Computed values

- ordered AlSb0.125As0.875 (No. 216), H_i center, chemically ordered alloy: r2SCAN Bader charge of the H atom in charge state +1 -0.45 e, Bader charge of the H atom in charge state -1 -0.81 e